Computed values

Crystal	Symmetry	System	Method	Remark	Result
TiIrZnAl intermetallic	F$\bar{4}$3m, no. 216	electrons	r²SCAN with spin–orbit coupling	The undoped crystal's own electrons and holes change the coefficient by 10 μV/K or more up to 10¹⁹ per cm³ at 600 K and up to 10²⁰ at 900 K, and the second set's often at heavier doping and lower temperature too. Those values, of which some even have their sign reversed, hang on the gap, and on giving electrons and holes the same relaxation time. HSE06 gives these bands a gap of 0.71 eV	S at carrier concentration 1e+18 cm⁻³ and T = 900 K 70 μV K⁻¹; S at carrier concentration 1e+19 cm⁻³ and T = 900 K 40 μV K⁻¹; S at carrier concentration 1e+20 cm⁻³ and T = 900 K -192 μV K⁻¹; S at carrier concentration 1e+21 cm⁻³ and T = 900 K -210 μV K⁻¹
GeSb$_2$Se$_4$	R$\bar{3}$m, no. 166	electrons	r²SCAN with spin–orbit coupling	The undoped crystal's own electrons and holes change the coefficient by 10 μV/K or more up to 10¹⁹ per cm³ at 600 K and up to 10¹⁹ at 900 K, and the second set's often at heavier doping and lower temperature too. Those values, of which some even have their sign reversed, hang on the gap, and on giving electrons and holes the same relaxation time. r2SCAN usually makes a gap too narrow. HSE06 gives these bands a gap of 0.30 eV	S at carrier concentration 1e+18 cm⁻³ and T = 900 K 12 μV K⁻¹; S at carrier concentration 1e+19 cm⁻³ and T = 900 K -138 μV K⁻¹; S at carrier concentration 1e+20 cm⁻³ and T = 900 K -189 μV K⁻¹; S at carrier concentration 1e+21 cm⁻³ and T = 900 K -111 μV K⁻¹
As2Se3	C2/m	electrons	r²SCAN with spin–orbit coupling	The undoped crystal's own electrons and holes change the coefficient by 10 μV/K or more up to 10¹⁹ per cm³ at 900 K, and the second set's often at heavier doping and lower temperature too. Those values hang on the gap, and on giving electrons and holes the same relaxation time. r2SCAN usually makes a gap too narrow. HSE06 gives these bands a gap of 1.03 eV	S at carrier concentration 1e+18 cm⁻³ and T = 900 K -316 μV K⁻¹; S at carrier concentration 1e+19 cm⁻³ and T = 900 K -391 μV K⁻¹; S at carrier concentration 1e+20 cm⁻³ and T = 900 K -226 μV K⁻¹; S at carrier concentration 1e+21 cm⁻³ and T = 900 K -98 μV K⁻¹
gallium selenide (Ga$_2$Se$_5$)	I4/m, no. 87	electrons	r²SCAN with spin–orbit coupling	-	S at carrier concentration 1e+18 cm⁻³ and T = 900 K -716 μV K⁻¹; S at carrier concentration 1e+19 cm⁻³ and T = 900 K -518 μV K⁻¹; S at carrier concentration 1e+20 cm⁻³ and T = 900 K -323 μV K⁻¹; S at carrier concentration 1e+21 cm⁻³ and T = 900 K -142 μV K⁻¹
Ta$_3$O$_7$F	Cmmm, no. 65	electrons	HSE06 with spin–orbit coupling	-	S at carrier concentration 1e+18 cm⁻³ and T = 900 K -670 μV K⁻¹; S at carrier concentration 1e+19 cm⁻³ and T = 900 K -472 μV K⁻¹; S at carrier concentration 1e+20 cm⁻³ and T = 900 K -277 μV K⁻¹; S at carrier concentration 1e+21 cm⁻³ and T = 900 K -102 μV K⁻¹
Ba$_2$SmSbO$_6$	Fm$\bar{3}$m, no. 225	holes	HSE06	-	S at carrier concentration 1e+18 cm⁻³ and T = 900 K 857 μV K⁻¹; S at carrier concentration 1e+19 cm⁻³ and T = 900 K 659 μV K⁻¹; S at carrier concentration 1e+20 cm⁻³ and T = 900 K 460 μV K⁻¹; S at carrier concentration 1e+21 cm⁻³ and T = 900 K 263 μV K⁻¹
Ca$_2$SiB$_2$O$_7$	P$\bar{4}$2$_1$m, no. 113	electrons	r²SCAN with spin–orbit coupling	-	S at carrier concentration 1e+18 cm⁻³ and T = 900 K -578 μV K⁻¹; S at carrier concentration 1e+19 cm⁻³ and T = 900 K -381 μV K⁻¹; S at carrier concentration 1e+20 cm⁻³ and T = 900 K -195 μV K⁻¹; S at carrier concentration 1e+21 cm⁻³ and T = 900 K -75 μV K⁻¹
thallium mercury tin selenide (Tl$_2$HgSnSe$_4$)	I$\bar{4}$2m, no. 121	holes	HSE06 with spin–orbit coupling	-	S at carrier concentration 1e+18 cm⁻³ and T = 900 K 507 μV K⁻¹; S at carrier concentration 1e+19 cm⁻³ and T = 900 K 354 μV K⁻¹; S at carrier concentration 1e+20 cm⁻³ and T = 900 K 169 μV K⁻¹; S at carrier concentration 1e+21 cm⁻³ and T = 900 K 49 μV K⁻¹
tetragonal Ag$_2$HgI$_4$	-	holes	HSE06 with spin–orbit coupling	-	S at carrier concentration 1e+18 cm⁻³ and T = 900 K 671 μV K⁻¹; S at carrier concentration 1e+19 cm⁻³ and T = 900 K 473 μV K⁻¹; S at carrier concentration 1e+20 cm⁻³ and T = 900 K 280 μV K⁻¹; S at carrier concentration 1e+21 cm⁻³ and T = 900 K 111 μV K⁻¹
Sc2Te3	P-31c	electrons	r²SCAN with spin–orbit coupling	The undoped crystal's own electrons and holes change the coefficient by 10 μV/K or more up to 10¹⁹ per cm³ at 300 K, up to 10²⁰ at 600 K and up to 10²⁰ at 900 K, and the second set's often at heavier doping and lower temperature too. Those values, of which some even have their sign reversed, hang on the gap, and on giving electrons and holes the same relaxation time. r2SCAN usually makes a gap too narrow. HSE06 gives these bands a gap of 0.54 eV	S at carrier concentration 1e+18 cm⁻³ and T = 900 K 113 μV K⁻¹; S at carrier concentration 1e+19 cm⁻³ and T = 900 K 101 μV K⁻¹; S at carrier concentration 1e+20 cm⁻³ and T = 900 K -76 μV K⁻¹; S at carrier concentration 1e+21 cm⁻³ and T = 900 K -149 μV K⁻¹
WMo$_2$Te$_2$Se$_4$	P3m1, no. 156	holes	r²SCAN with spin–orbit coupling	The undoped crystal's own electrons and holes change the coefficient by 10 μV/K or more up to 10¹⁹ per cm³ at 600 K and up to 10²⁰ at 900 K, and the second set's often at heavier doping and lower temperature too. Those values, of which some even have their sign reversed, hang on the gap, and on giving electrons and holes the same relaxation time. r2SCAN usually makes a gap too narrow. HSE06 gives these bands a gap of 0.69 eV	S at carrier concentration 1e+18 cm⁻³ and T = 900 K -122 μV K⁻¹; S at carrier concentration 1e+19 cm⁻³ and T = 900 K 82 μV K⁻¹; S at carrier concentration 1e+20 cm⁻³ and T = 900 K 302 μV K⁻¹; S at carrier concentration 1e+21 cm⁻³ and T = 900 K 131 μV K⁻¹
NH4AgMoS4	I-4	holes	r²SCAN with spin–orbit coupling	The undoped crystal's own electrons and holes change the coefficient by 10 μV/K or more up to 10¹⁸ per cm³ at 900 K, and the second set's often at heavier doping and lower temperature too. Those values hang on the gap, and on giving electrons and holes the same relaxation time. r2SCAN usually makes a gap too narrow. HSE06 gives these bands a gap of 2.02 eV	S at carrier concentration 1e+18 cm⁻³ and T = 900 K 788 μV K⁻¹; S at carrier concentration 1e+19 cm⁻³ and T = 900 K 608 μV K⁻¹; S at carrier concentration 1e+20 cm⁻³ and T = 900 K 410 μV K⁻¹; S at carrier concentration 1e+21 cm⁻³ and T = 900 K 211 μV K⁻¹
open-framework Si (Si24)	-	holes	HSE06 with spin–orbit coupling	-	S at carrier concentration 1e+18 cm⁻³ and T = 900 K 517 μV K⁻¹; S at carrier concentration 1e+19 cm⁻³ and T = 900 K 340 μV K⁻¹; S at carrier concentration 1e+20 cm⁻³ and T = 900 K 156 μV K⁻¹
Sr$_3$Ta$_6$Si$_4$O$_{26}$	P$\bar{6}$2m, no. 189	electrons	HSE06 with spin–orbit coupling	-	S at carrier concentration 1e+18 cm⁻³ and T = 900 K -710 μV K⁻¹; S at carrier concentration 1e+19 cm⁻³ and T = 900 K -511 μV K⁻¹; S at carrier concentration 1e+20 cm⁻³ and T = 900 K -312 μV K⁻¹; S at carrier concentration 1e+21 cm⁻³ and T = 900 K -119 μV K⁻¹
Hg2ZnTe3	Cc	electrons	HSE06 with spin–orbit coupling	-	S at carrier concentration 1e+18 cm⁻³ and T = 900 K -193 μV K⁻¹; S at carrier concentration 1e+19 cm⁻³ and T = 900 K -114 μV K⁻¹
cubic double perovskite Ba$_2$YBiO$_6$	-	electrons	HSE06 with spin–orbit coupling	-	S at carrier concentration 1e+18 cm⁻³ and T = 900 K -661 μV K⁻¹; S at carrier concentration 1e+19 cm⁻³ and T = 900 K -463 μV K⁻¹; S at carrier concentration 1e+20 cm⁻³ and T = 900 K -269 μV K⁻¹; S at carrier concentration 1e+21 cm⁻³ and T = 900 K -103 μV K⁻¹
BaZn(CO$_3$)$_2$	R$\bar{3}$, no. 148	holes	HSE06 with spin–orbit coupling	The holes are so heavy that they may hop rather than move in bands, which the calculation assumes	S at carrier concentration 1e+18 cm⁻³ and T = 900 K 906 μV K⁻¹; S at carrier concentration 1e+19 cm⁻³ and T = 900 K 708 μV K⁻¹; S at carrier concentration 1e+20 cm⁻³ and T = 900 K 509 μV K⁻¹; S at carrier concentration 1e+21 cm⁻³ and T = 900 K 310 μV K⁻¹
Cu$_2$Ga$_2$TeS$_3$	C2, no. 5	holes	r²SCAN with spin–orbit coupling	The undoped crystal's own electrons and holes change the coefficient by 10 μV/K or more up to 10¹⁸ per cm³ at 900 K, and the second set's often at heavier doping and lower temperature too. Those values hang on the gap, and on giving electrons and holes the same relaxation time. r2SCAN usually makes a gap too narrow. HSE06 gives these bands a gap of 1.74 eV	S at carrier concentration 1e+18 cm⁻³ and T = 900 K 651 μV K⁻¹; S at carrier concentration 1e+19 cm⁻³ and T = 900 K 536 μV K⁻¹; S at carrier concentration 1e+20 cm⁻³ and T = 900 K 344 μV K⁻¹; S at carrier concentration 1e+21 cm⁻³ and T = 900 K 176 μV K⁻¹
SnGe(PO$_4$)$_2$	C2/m, no. 12	holes	r²SCAN with spin–orbit coupling	-	S at carrier concentration 1e+18 cm⁻³ and T = 900 K 809 μV K⁻¹; S at carrier concentration 1e+19 cm⁻³ and T = 900 K 610 μV K⁻¹; S at carrier concentration 1e+20 cm⁻³ and T = 900 K 412 μV K⁻¹; S at carrier concentration 1e+21 cm⁻³ and T = 900 K 214 μV K⁻¹
AgCuZnSiTe$_4$	I$\bar{4}$, no. 82	electrons	HSE06 with spin–orbit coupling	-	S at carrier concentration 1e+18 cm⁻³ and T = 900 K -494 μV K⁻¹; S at carrier concentration 1e+19 cm⁻³ and T = 900 K -351 μV K⁻¹; S at carrier concentration 1e+20 cm⁻³ and T = 900 K -174 μV K⁻¹; S at carrier concentration 1e+21 cm⁻³ and T = 900 K -74 μV K⁻¹
SiO$_2$	Cc, no. 9	holes	HSE06 with spin–orbit coupling	-	S at carrier concentration 1e+18 cm⁻³ and T = 900 K 826 μV K⁻¹; S at carrier concentration 1e+19 cm⁻³ and T = 900 K 628 μV K⁻¹; S at carrier concentration 1e+20 cm⁻³ and T = 900 K 429 μV K⁻¹; S at carrier concentration 1e+21 cm⁻³ and T = 900 K 230 μV K⁻¹
Ti3Pt4Sb4	I-42m	electrons	r²SCAN with spin–orbit coupling	The undoped crystal's own electrons and holes change the coefficient by 10 μV/K or more up to 10¹⁹ per cm³ at 900 K, and the second set's often at heavier doping and lower temperature too. Those values hang on the gap, and on giving electrons and holes the same relaxation time. HSE06 gives these bands a gap of 1.37 eV	S at carrier concentration 1e+18 cm⁻³ and T = 900 K -81 μV K⁻¹; S at carrier concentration 1e+19 cm⁻³ and T = 900 K -477 μV K⁻¹; S at carrier concentration 1e+20 cm⁻³ and T = 900 K -341 μV K⁻¹; S at carrier concentration 1e+21 cm⁻³ and T = 900 K -177 μV K⁻¹
Sr$_2$SnTe$_2$S$_2$	P2$_1$/m, no. 11	electrons	r²SCAN with spin–orbit coupling	The undoped crystal's own electrons and holes change the coefficient by 10 μV/K or more up to 10¹⁸ per cm³ at 600 K and up to 10¹⁹ at 900 K, and the second set's often at heavier doping and lower temperature too. Those values hang on the gap, and on giving electrons and holes the same relaxation time. r2SCAN usually makes a gap too narrow. HSE06 gives these bands a gap of 0.87 eV	S at carrier concentration 1e+18 cm⁻³ and T = 900 K -259 μV K⁻¹; S at carrier concentration 1e+19 cm⁻³ and T = 900 K -356 μV K⁻¹; S at carrier concentration 1e+20 cm⁻³ and T = 900 K -197 μV K⁻¹; S at carrier concentration 1e+21 cm⁻³ and T = 900 K -76 μV K⁻¹
ScOF	P2$_1$/c, no. 14	electrons	HSE06 with spin–orbit coupling	The electrons are so heavy that they may hop rather than move in bands, which the calculation assumes	S at carrier concentration 1e+18 cm⁻³ and T = 900 K -873 μV K⁻¹; S at carrier concentration 1e+19 cm⁻³ and T = 900 K -674 μV K⁻¹; S at carrier concentration 1e+20 cm⁻³ and T = 900 K -476 μV K⁻¹; S at carrier concentration 1e+21 cm⁻³ and T = 900 K -278 μV K⁻¹
paraelectric LiNbO$_3$	R$\bar{3}$c, no. 167	electrons	HSE06 with spin–orbit coupling	-	S at carrier concentration 1e+18 cm⁻³ and T = 900 K -762 μV K⁻¹; S at carrier concentration 1e+19 cm⁻³ and T = 900 K -564 μV K⁻¹; S at carrier concentration 1e+20 cm⁻³ and T = 900 K -366 μV K⁻¹; S at carrier concentration 1e+21 cm⁻³ and T = 900 K -174 μV K⁻¹
strontium copper oxide (Sr$_2$Cu$_2$O$_5$)	Pbam, no. 55	electrons	r²SCAN with spin–orbit coupling	The undoped crystal's own electrons and holes change the coefficient by 10 μV/K or more up to 10²¹ per cm³ at 300 K, up to 10²¹ at 600 K and up to 10²¹ at 900 K, and the second set's often at heavier doping and lower temperature too. Those values hang on the overlap, and on giving electrons and holes the same relaxation time. r2SCAN can close a real gap. HSE06 gives these bands a gap of 0.29 eV	S at carrier concentration 1e+18 cm⁻³ and T = 900 K -35 μV K⁻¹; S at carrier concentration 1e+19 cm⁻³ and T = 900 K -35 μV K⁻¹; S at carrier concentration 1e+20 cm⁻³ and T = 900 K -35 μV K⁻¹; S at carrier concentration 1e+21 cm⁻³ and T = 900 K -40 μV K⁻¹
orthorhombic BaSi$_2$	-	holes	r²SCAN with spin–orbit coupling	The undoped crystal's own electrons and holes change the coefficient by 10 μV/K or more up to 10¹⁸ per cm³ at 900 K, and the second set's often at heavier doping and lower temperature too. Those values hang on the gap, and on giving electrons and holes the same relaxation time. r2SCAN usually makes a gap too narrow. HSE06 gives these bands a gap of 1.28 eV	S at carrier concentration 1e+18 cm⁻³ and T = 900 K 431 μV K⁻¹; S at carrier concentration 1e+19 cm⁻³ and T = 900 K 479 μV K⁻¹; S at carrier concentration 1e+20 cm⁻³ and T = 900 K 289 μV K⁻¹; S at carrier concentration 1e+21 cm⁻³ and T = 900 K 115 μV K⁻¹
SiAsSe	Pnna, no. 52	electrons	r²SCAN with spin–orbit coupling	-	S at carrier concentration 1e+18 cm⁻³ and T = 900 K -764 μV K⁻¹; S at carrier concentration 1e+19 cm⁻³ and T = 900 K -565 μV K⁻¹; S at carrier concentration 1e+20 cm⁻³ and T = 900 K -368 μV K⁻¹; S at carrier concentration 1e+21 cm⁻³ and T = 900 K -175 μV K⁻¹
Na2U2SiO8F2	I41/amd	electrons	r²SCAN with spin–orbit coupling	The electrons are so heavy that they may hop rather than move in bands, which the calculation assumes	S at carrier concentration 1e+18 cm⁻³ and T = 900 K -857 μV K⁻¹; S at carrier concentration 1e+19 cm⁻³ and T = 900 K -659 μV K⁻¹; S at carrier concentration 1e+20 cm⁻³ and T = 900 K -460 μV K⁻¹; S at carrier concentration 1e+21 cm⁻³ and T = 900 K -259 μV K⁻¹
Sr$_6$SeS$_5$	C2/m, no. 12	electrons	r²SCAN with spin–orbit coupling	-	S at carrier concentration 1e+18 cm⁻³ and T = 900 K -637 μV K⁻¹; S at carrier concentration 1e+19 cm⁻³ and T = 900 K -439 μV K⁻¹; S at carrier concentration 1e+20 cm⁻³ and T = 900 K -246 μV K⁻¹; S at carrier concentration 1e+21 cm⁻³ and T = 900 K -84 μV K⁻¹
ordered Cd$_{0.2}$Zn$_{0.8}$O	I$\bar{4}$m2, no. 119	holes	HSE06 with spin–orbit coupling	-	S at carrier concentration 1e+18 cm⁻³ and T = 900 K 807 μV K⁻¹; S at carrier concentration 1e+19 cm⁻³ and T = 900 K 609 μV K⁻¹; S at carrier concentration 1e+20 cm⁻³ and T = 900 K 411 μV K⁻¹; S at carrier concentration 1e+21 cm⁻³ and T = 900 K 220 μV K⁻¹
CsLi(NH$_2$)$_2$	P6$_2$22, no. 180	holes	r²SCAN with spin–orbit coupling	The holes are so heavy that they may hop rather than move in bands, which the calculation assumes	S at carrier concentration 1e+18 cm⁻³ and T = 900 K 811 μV K⁻¹; S at carrier concentration 1e+19 cm⁻³ and T = 900 K 612 μV K⁻¹; S at carrier concentration 1e+20 cm⁻³ and T = 900 K 414 μV K⁻¹; S at carrier concentration 1e+21 cm⁻³ and T = 900 K 211 μV K⁻¹